Computed values

omega-titanium, +1.2% uniaxial deformation along [1-100] by PBEsol → mean Fermi velocity 2.242 10⁵ m/s, energy relative to the unstrained cell 1.164 meV/atom, uniaxial stress, positive in tension 1.894 GPa
CuHg (P-6m2) by LDA (remark: doubtful) → mean Fermi velocity 12.25 10⁵ m/s
MgMoAu2 (P4/mmm) by WC → mean Fermi velocity 5.435 10⁵ m/s
Ba2IrCu (R3m), at 0.5 GPa by SOGGA11 (remark: doubtful) → mean Fermi velocity 2.330 10⁵ m/s
InAuSc2 (P4/mmm) by HISS (remark: doubtful) → mean Fermi velocity 6.890 10⁵ m/s
CdPdSr (P-6m2) by r2SCAN+SOC (remark: doubtful) → mean Fermi velocity 6.598 10⁵ m/s
NiAs-type scandium monotelluride by HSE06 (remark: doubtful) → mean Fermi velocity 4.691 10⁵ m/s
Ca2CuB (R3m) by r2SCAN (remark: doubtful) → mean Fermi velocity 3.500 10⁵ m/s, resistivity times mean free path, ρλ (along c) 36.07 10⁻¹⁶ Ω m²
AlMoTaTi (F-43m) by SOGGA (remark: doubtful) → mean Fermi velocity 2.378 10⁵ m/s
IrGe2 (P6/mmm) by r2SCAN (remark: doubtful) → mean Fermi velocity 5.332 10⁵ m/s
CaGe (Cmcm) by LDA (remark: doubtful) → mean Fermi velocity 3.826 10⁵ m/s
Ir3Rh (Pm-3m) by HSE12s (remark: doubtful) → mean Fermi velocity 6.264 10⁵ m/s
InAuAs2 (P2/m) by r2SCAN+SOC (remark: doubtful) → mean Fermi velocity 6.562 10⁵ m/s
ZnAgAu2 (Pm) by LDA (remark: doubtful) → mean Fermi velocity 9.813 10⁵ m/s
GaSn (C2/m) by TM (remark: doubtful) → mean Fermi velocity 13.35 10⁵ m/s
Al3Ga (Cmmm) by SCAN+rVV10 (remark: doubtful) → mean Fermi velocity 12.24 10⁵ m/s